PBEsol run on 2H-molybdenum disulphide in P6₃/mmc, C_S–N_S, 2H polytype, at the measured lattice, charge -1, C3v symmetry, local vibrational mode: the highest of 4, 2-fold degenerate finished: ω_harm = 719 cm-1
r2SCAN+rVV10//rev-vdW-DF2 run on dissociation step *CCH₂CCHCHCC → *CCHCHCC + *CH₂C on the (100) facet of Ir (remark: the same calculation in rev-vdW-DF2 missed its lab check; the barrier may be too low, as DFT didn't follow the whole path) finished: activation barrier relative to the adsorbed reactant = 1.24 eV
PBEsol run on tetragonal zirconium trialuminide in I4/mmm, random distribution of interstitial nitrogen, tetragonal D0_23, ratio of defects to lattice sites 5.8:100 (remark: the interstitials may not be on their most stable site) finished: root mean square deviation (RMSD) of atomic positions from the lattice sites = 0.05 Å, maximum principal strain of any cell against the equal-volume ideal crystal, uncertainty up to 2 percentage points = 0.4 %, average number of Al neighbors per interstitial atom = 5, average number of Zr neighbors per interstitial atom = 1
HSE06-D3(BJ)//r2SCAN+rVV10 with a CCSD(T) cluster correction run on α-cristobalite SiO₂(101) slab terminated by 4.9 single Si–OH groups per nm² of surface, etch step (*O)3Si(CH3) + H2O(g) → (*O)2Si(CH3)(OH) + *OH (H2O breaking the Si-O back bond), computational cell spanning 1.63 nm² in the surface plane (remark: r2SCAN+rVV10 missed its lab check on barriers) finished: E(TS) − E(adsorbed reactants) = 2.38 eV